Calculated properties

Q: What does the study of a defect (r²SCAN+rVV10, against HSE06's band edges) give for sulfur-site phosphorus in orthorhombic LaYS₃ (lanthanum yttrium sulfide) (Pnma)?
A: The defect formation energy E_f (E_F at midgap, most favorable chemical potentials) is 1.23 eV.

Q: What does r²SCAN+rVV10 give for alpha-Al2O3 (R-3c)?
A: The crystal density is 4.01 g/cm³, the ΔE vs. competing phases is -321 meV atom⁻¹ and the E_coh per atom is 6.58 eV/atom.
In experiments on it, the density is 3.9 g/cm³ (Dupont fibre) and the cohesive energy is 731 kcal/mol, or 6.34 eV per atom (corundum).

Task: estimate the DFT code (rVV10) result for ATO-type AlAsO4 with Cd and a proton.
Answer: binding energy of NH₃ 106 kJ mol⁻¹, binding energy of H₂O 81.7 kJ mol⁻¹, binding energy of PH₃ 77.3 kJ mol⁻¹ and maximum diameter of a sphere that can diffuse through 4.0 Å

Task: estimate the HSE06 result for Pt3B12S8 (R-3m).
Answer: theoretical band gap E_g 0.71 eV

Task: estimate the DFT code (PBEsol) result for Cu: the Cu(111) surface with 2 Cu and 1 Si added, structure a31a79.
Answer: energy relative to the starting structure -0.25 eV

Q: What does r²SCAN+rVV10 give for CsCdPO4 (P63)?
A: The net magnetic moment μ is 0.00 Bohr magnetons per atom.

Task: estimate the r²SCAN solubility by mass action in a pair-diffusion simulation result for 35 nm Si layer doped with 2.35×10²⁰ cm⁻³ P on a substrate doped with 7×10¹⁷ cm⁻³ B after annealing at 1210 °C for 0.001 s.
Answer: surface active concentration C_act 21.8 10¹⁹ cm⁻³

Q: What does r²SCAN+rVV10 give for trigonal TlThSbO₆ (P312)?
A: The theoretical band gap E_g is 2.80 eV.

Q: What does PBE give for the (110) surface plane of tetragonal LaY (P4/nmm)?
A: The electron work function is 2.80 eV.

Q: What does r²SCAN+rVV10 give for rhombohedral PbSnO₃ (lead metastannate) (R3̄)?
A: The electron band mass is 1.19 m_e.

Task: estimate the r²SCAN result for cubic MgNi₂Ga (Fm3̄m).
Answer: cell volume per atom 12.5 Å3/atom

Q: What does PBE give for a barrier layer of 10 nm TiN whose Σ5(210) grain boundaries are stuffed with scandium?
A: The E_sol(Cu) is 0.832 eV, the copper migration energy is 0.979 eV and the grain-boundary energy γ_GB is 1.63 J/m².

Q: What does DD-r²SCANH give for monoclinic CaScO₂Cl (C2/m)?
A: The minimum direct energy gap less the fundamental gap with the dielectric-dependent hybrid DD-r²SCANH is 0.00 eV.

Task: estimate the r²SCAN result for Si: the Si(001) surface with 4 O and 1 H added, structure b82c1b.
Answer: energy relative to the starting structure -7.63 eV

Q: What does VASP (PBEsol with hybrid band edges) give for GaAs grown in a hydrogen ambient (10^−1 bar, 650 °C, anion share 0.4) with Be at a doping level of 10^17 cm⁻³ and given a post-growth anneal at 550 °C?
A: The common logarithm of the number of holes per cubic centimeter is 16.98 and the solute supersaturation Δμ is -0.927 eV.

Q: What does r²SCAN+rVV10 give for RhSbF8 (C2/m)?
A: The cell volume per atom is 12.2 Å3/atom.

Q: What does the study of adsorption in HSE06 (starting from r²SCAN+rVV10's structures) give for the (100) surface of Hg2P3Cl (C2/c)?
A: The E_ads of CO (HSE06) is -0.04 eV.

Q: What does r²SCAN+rVV10 give for the (01-15) surface of Na2CoIrS4 (R-3m) (no spin) (remark: may be polar)?
A: The surface energy per unit area is 0.89 J/m².

Q: What does r²SCAN give for rhombohedral Ca₂AlTaO₆ (R3̄)?
A: The cell volume per atom is 11.1 Å3/atom.

Q: What does r²SCAN+rVV10 give for trigonal PbAs₂O₆ (P3̄1m)?
A: The crystal density is 6.64 g/cm³, the ΔE vs. competing phases is -75 meV atom⁻¹ and the E_coh per atom is 4.38 eV/atom.
In experiments on it, the density is 6.42 g/cm³ (288 K).

Q: What does our DFT code (r²SCAN) give for CdTe doped to 10^17.3 atoms/cm³ with arsenic and to 10^16.8 atoms/cm³ with chlorine (grown at 400 °C, anion share 0.2)?
A: The common logarithm of the number of holes per cubic centimeter is 17.07, the acceptor energy level is 0.0518 eV, the log₁₀(solubility/cm⁻³) is 18.78 and the solute supersaturation Δμ is -0.184 eV.

Q: What does HSE06 give for rhombohedral KBrF₆ (potassium hexafluorobromate) (R3̄m)?
A: The theoretical E_g (direct) is 5.03 eV.

Q: What does r²SCAN+rVV10 give for the (001) surface of BaPtZn (P4/nmm)?
A: The surface energy per unit area is 0.39 J/m².

Q: What does VASP (PBEsol with hybrid band edges) give for AlN grown in a hydrogen ambient (10^0 bar, 1180 °C, anion share 1) with Mg at a doping level of 10^15.2 cm⁻³ and given a post-growth anneal at 900 °C (remark: hydrogen from H2 or its compound with the anion, whichever gives it the lower chemical potential)?
A: The acceptor energy level is 1.22 eV.

Task: estimate the r²SCAN result for orthorhombic Ni₄SiP (Pmc2₁).
Answer: crystal density 7.40 g/cm³, ΔE vs. competing phases 37 meV atom⁻¹, E_coh per atom 4.94 eV/atom and D(E_F) 0.56 per eV per atom

Task: estimate the r²SCAN+rVV10 result for tetragonal La₃C₂N₂ (I4/mmm).
Answer: cell volume per atom 18.4 Å3/atom

Q: What does r²SCAN give for Pd2Pt3Ga (Cm)?
A: The net magnetic moment μ is 0.00 Bohr magnetons per atom.

Task: estimate the r²SCAN+rVV10 result for cubic K₃AsSe₃ (P2₁3).
Answer: crystal density 3.18 g/cm³, ΔE vs. competing phases -49 meV atom⁻¹ and E_coh per atom 3.06 eV/atom

Q: What does r²SCAN give for rhombohedral Mg₃Ni₇B₂ (R3̄m)?
A: The net magnetic moment μ is 0.00 Bohr magnetons per atom.

Q: What does r²SCAN give for orthorhombic RbAcTiO₄ (P2₁2₁2₁)?
A: The crystal density is 6.00 g/cm³, the ΔE vs. competing phases is -15 meV atom⁻¹ and the E_coh per atom is 6.13 eV/atom.

Q: What does r²SCAN+rVV10 give for trigonal LiRhO₂ (P3̄m1)?
A: The net magnetic moment μ is 0.00 Bohr magnetons per atom.

Q: What does r²SCAN give for the (111) surface plane of cubic ZrAu₂Hg (Fm3̄m)?
A: The surface energy per unit area is 1.12 J/m².